Computed values

With rev-vdW-DF2, we obtain for adsorbed SiOCH(CH2N(CH3)2)(CH3) on δ-Ni2Si(100) (Ni termination, lattice parameters b < a < c) an intra-adsorbate O–Si bond length of 1.66 angstrom.